Calculations on ordered Hg0.4Zn0.6Se0.8Te0.2 (space group R3m) (at 4 GPa) with SevenNet-l3i5 (machine-learned potential) yield a V/N of 25.7 A^3/atom.

Calculations on CI2OS (space group P21/c) with r²SCAN+D3(BJ) yield a V/N of 29.2 A^3/atom.

With r²SCANh, we obtain for YLuCl2Br4 (space group C2) (biaxially strained by +1.5% in the (001) plane, cell otherwise fixed) a calculated min. direct gap of 5.467 eV.

With TM, we obtain for MoCu (space group Pmma) a calculated VBM–CBM gap of 0.00 eV.

With r2SCAN, we obtain for Fe2GaC (space group P63/mmc) (remark: not the ground state) an electronic density of states near the Fermi level (within about 0.2 eV) of 0.625 states/eV per atom, an electron spin polarization in an energy window around E_F of -53.61 %, a G_H of 85.19 GPa, an aggregate Young's modulus Y (VRH) of 221.4 GPa, a c11 of 300.9 GPa and a c12 of 122.6 GPa.

Calculations on MgMn5Te6 (space group P3m1) with PBEsol yield a ΔH_f of 0.02 eV per atom.

With HSE06, we obtain for Zn2PN3 (space group Cmc21) (-1% biaxial strain in the (001) plane) a first-shell N bond distance (max.) of 1.715 Å and an ε_⊥ (normal to the (001) plane) of 0.596 %.

With PET-MAD-S 1.6+D3(BJ) (machine-learned potential), we obtain for MgY2Te4 (space group R-3m) (remark: without LO-TO splitting) an ω_max(Γ) of 239 cm⁻¹.

With r2SCAN, we obtain for ordered Sn0.125Si0.875C (space group R3m) (biaxially strained by +2% in the (0001) plane, cell otherwise fixed) a nearest-neighbor distance averaged over all atoms of 1.904 Å, a shortest C–neighbor distance in the first coordination shell of 1.848 Å and a first-shell C bond distance (max.) of 2.060 Å.

Calculations on ordered Hf1.5Zr0.5CTe (space group P3m1) with MS-B86bl yield a V/N of 17.5 A^3/atom.

Calculations on Ti6TaAl5 (space group P2/m) with r2SCAN yield a ⟨d_NN⟩ (Ta site, 12-fold coordination) of 2.856 Å.

Calculations on Ir8Ag (space group I4/mmm) with PBEsol+SOC yield an electronic density of states near the Fermi level (within about 0.2 eV) of 1.082 states/eV per atom.